- zinc-blende GaP (F-43m), silicon at an interstitial site, charge state +2, free-carrier scattering neglected, defect concentration 1 × 10²⁰ cm⁻³: r2SCAN + T-matrix and Boltzmann transport (remark: this method missed its lab check on dopants that give free carriers; the defect's scattering is probably a little low) lattice thermal conductivity at 300 K with defect scattering from force-constant changes only (defect mass neglected) 59.0 W/m·K
- O vacancy with added N near the amorphous Al2O3/amorphous SiO2 interface, distance from interface 1 into the amorphous Al2O3: 1.2 Å: HISS (remark: one site in one model; includes a wider rearrangement of the stack; the same calculation in HSE06 missed its lab check) (+2/+1) charge transition level above the VBM of amorphous Al2O3 2.52 eV, (+1/0) charge transition level above the VBM of amorphous Al2O3 2.49 eV
- gaseous CH3Br, name: bromomethane: ωB97M-V//ωB97X-D3(BJ) Br 4p character of the vertically ionized orbital 93 %, H 1s character of the vertically ionized orbital 5 %, √⟨r²⟩ of the orbital emptied upon vertical ionization 1.4 Å
- gaseous Rh(hfac)(C2H4), name: (ethylene)(hexafluoroacetylacetonato)rhodium: B2GP-PLYP-D3(BJ)//ωB97X-D3(BJ) (remark: not checked against measurements; spin-contaminated; an electronic state is unsure) vertical EA 0.78 eV
- gas-phase dissociative ionization e⁻ + W(iPr)Cl5 → WCl5⁺ + iPr + 2 e⁻: r2SCAN-D4//ωB97X-D3(BJ) (remark: not checked against measurements) thermodynamic threshold (T = 0 K) 9.10 eV
- gaseous BFCl2, name: dichlorofluoroborane: ωB97X-D3(BJ) Hirshfeld atomic charge of B 0.25 e, Hirshfeld atomic charge of F -0.13 e, net charge on each Cl atom from Hirshfeld population analysis -0.06 e
- Cl⁺ fragment ion production via e⁻ + ZrOCl2 → ZrOCl + Cl⁺ + 2e⁻ in the gas phase: ωB97M-V//ωB97X-D3(BJ) (remark: not checked against measurements) thermodynamic threshold (T = 0 K) 18.11 eV
- the aqueous equilibrium [TiF(OH)3(H2O)2] ⇌ [TiF(OH)4]⁻ + H2O + H⁺: LC-ωPBE-D3(BJ)/SMD//B3LYP-D4 with no outer waters and a literature proton hydration energy (remark: the same calculation in ωB97M-V/SMD missed its lab check; the method's mean absolute error on like measurements is 4.1 log units) −log₁₀ K_a (T = 25 °C) 7.0
- amorphous SiO2 with 4.1 OH per nm², band of the torsion of OH bonded to Si (the lower in wavenumber of 2 such; 2 modes per cell) at the reacting site after the step O-SiHCl2* + H2O → O-SiHCl(OH)* + HCl (earlier: SiHCl3 binds at O-H and loses Cl as HCl), 1.5 nm² cell: rev-vdW-DF2 (remark: not checked against measurements; one small patch, and a learned potential made the glass; the product may have lower forms; less sure, as it couples to atoms that were held) per-cell infrared absorption intensity for light polarized normal to the surface 27 km/mol
- gas-phase reaction GaEt3 + HF → GaEt2F + C2H6: CCSD(T)//PBE0-D3(BJ) (remark: not checked against measurements; the barrier from the reactants' complex may be much higher) H_TS − ΣH(separated reactants) at 298 K, one step 18.3 kJ mol⁻¹
- polar orthorhombic ZrO2 (S.G. 29, Pca21), 3.12% O site vacancies, uncompensated, (111) thin film biaxially strained by +2%, Zr32O62 simulation cell: DFT-LDA (remark: not checked against measurements) mean static dielectric constant at fixed strain 26.7, low-frequency dielectric constant along the growth direction at constant strain 25.9, average ion-clamped dielectric constant ε_∞ 6.12, ε_aa(0) at fixed strain, a being the long axis 23.0, constant-strain static dielectric constant, b-axis component 28.8, polar-axis (c) static dielectric constant, strain-clamped 28.4
- a 6-atom Au cluster on a free monolayer of MoS2, with one top S in 16 missing, lowest form found, unreacted with the surface: rev-vdW-DF2 (remark: the same calculation in r2SCAN+rVV10 missed its lab check) ΔE per atom relative to bulk metal 0.92 eV, binding energy per atom relative to free atoms (positive = bound) 2.45 eV
- InGaZnO4 quenched into the amorphous state at 270 K ps⁻¹, O atom (bonded to 3 In and 1 Ga; 2.83 Å from the defect) at an O vacancy (charge 0; the missing O was bonded to 2 In and 1 Ga; nearest metals Ga at 1.6 Å, In at 1.7 Å, In at 2.5 Å, In at 3.5 Å and In at 3.5 Å): HSE06 on r2SCAN geometries (remark: such values missed their lab check; a learned potential made the glass) electric quadrupole coupling constant C_Q of the O-17 nucleus -3.08 MHz
- clean (110) surface of tungsten, Hf(NO3)4 adsorbed on a full inhibitor layer of acetic acid (bound by AcOH → C2H3O2* + ½ H2; 7.4 per nm²), less one molecule per cell,, 1.48 nm² of surface per supercell: optB88-vdW//r2SCAN+rVV10 (remark: not checked against measurements; the adsorbed precursor is ionized, so this holds only at about one per cell) molecular adsorption energy, E(surface + molecule) − E(surface) − E(molecule) -1.27 eV
- zinc-blende CSi, potassium at the silicon position, 1 × 10^20 defects per cm^3, each with charge +1 and 2 unpaired electrons, no phonon scattering by free carriers: r2SCAN + T-matrix and Boltzmann transport (remark: this method missed its lab check on dopants that give free carriers; the defect's scattering is probably a little low; leaves out scattering by the defect's spin or reorientation; may not be converged in the phonon mesh) lattice contribution to the thermal conductivity at 200 K 281 W/m·K, lattice contribution to the thermal conductivity at 400 K 166 W/m·K, lattice contribution to the thermal conductivity at 600 K 120 W/m·K
- gas-phase dissociative ionization e⁻ + RuMeF2 → RuMeF + F⁺ + 2 e⁻: PBE0-D3(BJ)//ωB97X-D3(BJ) (remark: not checked against measurements) thermodynamic threshold (T = 0 K) 22.07 eV
- pre-reaction complex of the gas-phase ligand exchange AlF3 + SiH2Cl2 → AlHF2 + SiHCl2F, S = 0: PBE0-D3(BJ)//ωB97X-D3(BJ) (remark: not checked against measurements) ΔH(298 K) relative to separated reactants -58.6 kJ mol⁻¹
- an 8-layer stack of WS2 in AbA BcB CaC AbA BcB CaC AbA BcB stacking, sites lettered from the bottom, anions in capitals: DFT-LDA (remark: not checked against measurements) difference in mean electrostatic potential at the atomic sites (layer 8 minus layer 7, counted from the bottom) -91.1 mV
- ligand redistribution NbF5(g) + BCl3(g) → NbClF4(g) + BCl2F(g): PBE0-D3(BJ)//ωB97X-D3(BJ) (remark: not checked against measurements) enthalpy change of the reaction at 298 K -31.5 kJ mol⁻¹
- electron-impact dissociative attachment of BHI gas forming BI and H⁻: PBE0-D3(BJ)//ωB97X-D3(BJ) (remark: not checked against measurements) thermodynamic threshold (T = 0 K) 2.48 eV
- B2CaRh2 (Fddd), r2SCAN-optimized geometry with lattice parameters a < b < c: r2SCAN + Boltzmann transport with a constant mean free path (remark: this method missed its lab check; the bands' parts of the mean Hall coefficient nearly cancel, so unequal scattering could change even its sign) weak-field ordinary Hall coefficient at 295 K with the magnetic field along the a axis 21.1 ×10⁻¹⁰ m³/C, ordinary low-field Hall coefficient R_H for B ∥ b at 295 K (negative for electrons) 4.55 ×10⁻¹⁰ m³/C, 295 K low-field ordinary Hall coefficient (B along c, electrons negative, holes positive) -5.05 ×10⁻¹⁰ m³/C, ordinary ⟨R_H⟩ (295 K, B → 0, orientation average) 6.85 ×10⁻¹⁰ m³/C
- gas-phase silylation IrCp(CO)2 + SiH4 → Ir(SiH3)(CO)2 + CpH: ωB97X-D3(BJ) entropy change of the reaction at 298 K and 1 bar 46.8 J/(mol K), ZPE correction to ΔH_rxn 4.3 kJ mol⁻¹
- HfSiO4 (I41/amd), interstitial H next to interstitial H, charge -1, spin 1/2, about C2 symmetry, nucleus: O with 1 Si at 1.64 Å and 2 Hf at 2.12 to 2.31 Å, 1.98 Å from the atom with the most spin, mean of 2 alike: DD-PBE0 on HSE06 geometries (remark: this charge is never the stable one) isotropic part of the ¹⁷O hyperfine tensor -24.9 MHz, ¹⁷O axial hyperfine parameter b with A∥ = a + 2b -8.61 MHz, atomic spin population (Voronoi partitioning) 0.046 electrons
- surface reaction MoOCl2_ads → MoOCl_ads + Cl_ads on single-crystal Mo(111): optB88-vdW//rev-vdW-DF2 (remark: this method puts whole depositions too far uphill) reaction energy E_rxn, non-interacting separate adsorbates -0.15 eV
- amorphous TiO2 with 4.1 OH per nm², reaction O-H* + Ru(EtCp)2 → O-Ru(EtCp)* + EtCpH (Ru(EtCp)2 = bis(ethylcyclopentadienyl)ruthenium) at a full inhibitor layer of pyridine (bound by pyridine + H* → C5H6N*; 1.4 per nm²), less one molecule per cell,, 1.46 nm² cell, gas at 10 Pa: transition-state theory on rev-vdW-DF2//r2SCAN+rVV10 (remark: not checked against measurements; one patch of a glass that a learned potential made; with estimated vibrations) log₁₀ of the net reaction rate per surface site (s⁻¹) at 150 °C, side reactions ignored -12.9, log₁₀ of the net reaction rate per surface site (s⁻¹) at 250 °C, side reactions ignored -10.7, log₁₀ of the net reaction rate per surface site (s⁻¹) at 350 °C, side reactions ignored -9.2
- rearranged form of bare C54-TiSi2(001), after adsorbing 7.7 H per nm², removal of one surface atom as Ti(g), periodic surface cell, 1.57 nm² in area: RPBE//r2SCAN+rVV10 (remark: not checked against measurements; a rebuilt layer, which a real surface needn't reach; an upper bound) removal energy at the easiest site found, with any ligands taken from the surface 7.12 eV
- surface reaction CH3CCH_ads → CH3CC_ads + H_ads on single-crystal Co(0001): r2SCAN+rVV10//rev-vdW-DF2 (remark: not checked against measurements) reaction energy E_rxn, non-interacting separate adsorbates 0.29 eV
- AlN(10-10), with one NH2 on each top Al and one H on each top N, after adsorbing 6.5 HCl per nm², periodic surface cell, 0.93 nm² in area: rev-vdW-DF2//r2SCAN+rVV10 ΔV_vac relative to the unmodified surface, referenced to the bulk-like potential in the slab interior 0.58 eV
- vacancy-compensated Lu-doped Pca2₁ HfO2, Lu on 18.8% of cation sites and vacancies on 4.69% of O sites, at zero stress, single quasirandom Hf26Lu6O61 supercell without domain walls, tensor axes: 1 long axis, 3 along P (P = 0 in fluorite): r2SCAN+rVV10 (remark: not checked against measurements; the polar phase is strongly distorted; a more distorted form of the stress-free polar phase is lower) elastic stiffness constant C11 328 GPa, elastic stiffness constant C22 418 GPa, elastic stiffness constant C33 407 GPa, elastic stiffness constant C23 138 GPa, elastic stiffness constant C13 101 GPa, elastic stiffness constant C12 135 GPa
- amorphous Ga2O3, O atom (neighbours Ga at 1.81 Å (which has 4 O), Ga at 1.84 Å (5 O), Ga at 1.90 Å (5 O)), defect-free, quenched sample 1, 1 eV broadening, energy scale calibrated to ZnO's measured peak: LAK with a full core hole on r2SCAN geometries (remark: not checked against measurements; a learned potential made the glass) X-ray absorption cross-section σ at O K-edge peak 1 of 2 1.37 Mb, oxygen K-edge photoabsorption cross section at peak 2 of 2 0.67 Mb
- B20 CoSi, manganese at the cobalt position: GGA-PBEsol (remark: not checked against measurements) relaxation volume 1.6 Å³, site-projected magnetic moment at the solute, μ_solute 0.0 μB, change in total magnetic moment due to the defect 0.0 μB, strain derivative of the formation energy under tensile biaxial strain in the (001) plane -30 meV/%, ∂E_form/∂ε for [100] uniaxial loading with free lateral relaxation, tensile strain positive -11 meV/%
- wurtzite-type Al0.67Sc0.33N with gallium substituted on 16.7% of the cation sites, (0001) thin film under 0% biaxial strain, one quasirandom Al24Sc16Ga8N48 supercell: r²SCAN (remark: not checked against measurements) static relative permittivity ε_r normal to c at constant strain 9.78, κ_33 (static, fixed strain) 13.03